DFT results

one zirconium atom incorporated on the platinum sublattice of PtSi at 1.0 Å below the silicon-terminated (011) face, unit cell with b < a < c / RPBE on rescaled rev-vdW-DF2 geometries (remark: the same calculation in rev-vdW-DF2 missed its lab check on pure metals) / substitution energy E_sub (Zr on the Pt site, elemental solid reference states) 0.56 eV / energy change on moving the impurity to this site from an equivalent site 4.0 Å below the surface -0.08 eV
amorphous mixed oxide of indium, gallium and zinc in the atomic proportions 3:2:1, O atom (bonded to 2 In and 1 Ga; 3.20 Å from the defect) at an O vacancy holding one H (charge -1; as H on metal; the missing O was bonded to 2 In and 1 Ga; nearest metals In at 1.9 Å, In at 2.1 Å, Ga at 2.4 Å, Ga at 3.3 Å and Ga at 3.4 Å) / LAK on r2SCAN geometries (remark: such values missed their lab check; a learned potential made the glass; it may ionize in a larger cell; metals trap two of the electrons, and in HSE06 such forms are almost never as stable as charge +1) / electric quadrupole coupling constant C_Q of the O-17 nucleus 4.86 MHz
amorphous mixed oxide of indium, gallium and zinc in the atomic proportions 1:4:1, O atom (bonded to 2 Ga and 2 Zn; 2.68 Å from the defect) at an O vacancy holding two H (charge +2; as one H on metal and a hydroxyl; the missing O was bonded to 1 In, 1 Ga and 2 Zn; nearest metals Zn at 1.9 Å, Zn at 2.0 Å, Ga at 2.2 Å, In at 2.4 Å and Ga at 3.5 Å) / LAK on r2SCAN geometries (remark: such values missed their lab check; a learned potential made the glass; the structure isn't a minimum in HSE06) / electric quadrupole coupling constant C_Q of the O-17 nucleus -2.69 MHz
the reaction HCOOH* → HCO* + OH* on Rh(111) precovered with 1.9 (Cp) per nm², 1.57 nm² cell / harmonic transition-state theory on rev-vdW-DF2 (remark: this method missed its lab check on clean surfaces' barriers; any barrier to entering the layer is left out) / log10 of the reactive sticking probability at 300 °C, assuming no blocking by the layer -1.4
amorphous In-Ga-Zn oxide (In:Ga:Zn = 1:1:2), mean spectrum of 64 random O atoms, defect-free, 1 eV broadening, energy scale calibrated to ZnO's measured peak / r2SCAN with half a core hole (remark: not checked against measurements; a learned potential made the glass) / O K-edge XANES peak cross-section (only peak) 1.00 Mb
Si vacancy near the interface of HfO2/SiO2 on Si (001), 3.0 Å below the upper SiO2/Si(001) interface (interface 1), in the Si / r2SCAN (remark: one site in one model; a nearby site is lower; a lower state of another sort isn't counted; the same calculation in HSE06 missed its lab check) / energy of the +1/0 charge transition level above the valence-band maximum of silicon 0.05 eV / energy of the 0/-1 charge transition level above the valence-band maximum of silicon 0.35 eV / energy of the -1/-2 charge transition level above the valence-band maximum of silicon 0.68 eV
reaction Ni(Cp)* → Ni* + (Cp)* on Al-terminated Ni2Al3(10-11) / r2SCAN+rVV10//rev-vdW-DF2 (remark: this method puts whole depositions too far uphill) / ΔE_rxn (species adsorbed separately) 1.11 eV
α-cristobalite SiO2(101) with 4.9 single silanols per nm², band of the Si-O stretch of O bonded to Hf and Si (mixed with the bend of OH bonded to Hf and Si; one mode per cell) at the reacting site after the step O-HfCl3* + Me2NNH2 → O-HfCl2(NHNMe2)* + HCl (earlier: HfCl4 binds at O-H and loses Cl as HCl), 1.6 nm² cell / rev-vdW-DF2 (remark: not checked against measurements; the product may have lower forms) / per-cell infrared absorption intensity for light polarized normal to the surface 440 km/mol
hafnon (HfSiO4), Y incorporated on the Hf sublattice complexed with an O-site vacancy, charge state +1 / r2SCAN (remark: such values missed their lab check) / initial-state chemical shift of the oxygen 1s binding energy, referenced to the perfect lattice, for the atom with the higher value of 2 distinct kinds lying 3.2 Å from the centre of the defect 0.41 eV / O 1s binding energy shift relative to defect-free bulk in the initial-state approximation (single atom 3.3 Å from the defect centre) 0.43 eV / initial-state O 1s core-level binding-energy shift relative to the perfect crystal, averaged over 2 atoms 3.4 Å from the defect center 0.21 eV / Si 2p binding energy shift relative to defect-free bulk in the initial-state approximation (single atom 3.5 Å from the defect centre) 0.76 eV / O 1s binding energy shift relative to defect-free bulk in the initial-state approximation (single atom 3.5 Å from the defect centre) 0.84 eV / O 1s binding energy shift relative to defect-free bulk in the initial-state approximation (single atom 4.5 Å from the defect centre) 0.45 eV
the reaction CH3CH2I* → CH3CHI* + H* on Mo(110) precovered with 8.9 Cl per nm², 1.12 nm² cell / optB88-vdW//rev-vdW-DF2 (remark: the same calculation in rev-vdW-DF2 missed its lab check on clean surfaces' barriers; the layer rearranges into a higher form than its reference, and a lower one may exist) / E_a from the adsorbed reactant 2.04 eV / reverse activation barrier from the separately adsorbed products 0.48 eV / transition-state level on the energy profile, with the gas-phase reactant as zero 1.61 eV
amorphous oxide of Ga and Zn in the atomic ratio 1:2, O atom (bonded to 4 Zn; 3.10 Å from the defect) at an O vacancy holding one H (charge +1; as H on metal; the missing O was bonded to 4 Zn; nearest metals Zn at 1.7 Å, Zn at 1.9 Å, Zn at 2.1 Å, Zn at 2.4 Å and Zn at 3.4 Å) / HSE06 on r2SCAN geometries (remark: such values missed their lab check; a learned potential made the glass; the sign means little, as η is near 1) / electric quadrupole coupling constant C_Q of the O-17 nucleus 2.25 MHz
hydroxyl-covered monoclinic HfO2(001) with a bridging OH density of 7.6 × 10¹⁴ cm⁻², F atom (in ClF2; bonded to Cl, and to Hf of the surface) of reacted ClF3 (split into ClF2 (on Hf and O) and F (on Hf)), 0.95 nm⁻² coverage / r2SCAN ΔSCF on r2SCAN+rVV10 geometries (remark: not checked against measurements; other products may be lower) / ΔBE F 1s vs. gaseous ClF3 reference averaged over 3 F atoms bonded to Cl -3.00 eV / F 1s initial-state CLS relative to the F bonded to Cl in the free ClF3 molecule, mean of 3 such atoms -1.20 eV / final-state effect on the F 1s BE shift, referenced to F bonded to Cl in the gas-phase ClF3 molecule (average of 3 such atoms) -1.80 eV
β-PbF2(111) surface, reaction Pb(HCOO)2* → Pb vacancy + Pb(HCOO)2(g) at a top Pb atom (originally bonded to 7 F), A = 1.35 nm² per surface cell / ωB97M-V//r2SCAN+rVV10 (remark: not checked against measurements; may include a rearrangement of the surface; the vacancy's form may be peculiar to r2SCAN+rVV10) / desorption energy (E_des) of the etch product 2.70 eV
substitutional Mo (Si site) at the (011) twin boundary of NiSi in the MnP structure, areal solute density 1.51 atoms/nm² / r2SCAN + Landauer transport (remark: this method missed its lab check on pure metals' clean boundaries; the solute hardly binds there; the solute's site lies off the boundary plane; the solute changed the boundary's structure; may not be converged) / segregation-induced change in GB specific resistance 0.11 fΩ m² / Sharvin-corrected specific resistance 1.95 fΩ m² / mean electron reflection probability 52.4 % / ballistic Landauer conductance per unit area 0.2683 ×10¹⁵ S/m²
wurtzite AlN [P63mc], Mg on Al's site next to Y on Al's site, charge 0, spin 1/2, about Cs symmetry, nucleus: Al with 4 N at 1.85 to 1.88 Å, 1.87 Å from the atom with the most spin, mean of 2 alike / r2SCAN on HSE06 geometries (remark: the isotropic part lacks core polarization) / ²⁷Al Fermi contact coupling A_iso -24.0 MHz / ²⁷Al anisotropic hyperfine constant b (A∥ = a + 2b) 0.49 MHz
cubic ZnSe, Al incorporated on the Zn sublattice complexed with a Zn-site vacancy, charge -1, Cs symmetry, local vibrational mode: the highest of 3, mainly a stretch of Se-Al / PBEsol at r2SCAN's lattice / ω_harm (64-site cell, 1 k-point) 369 1/cm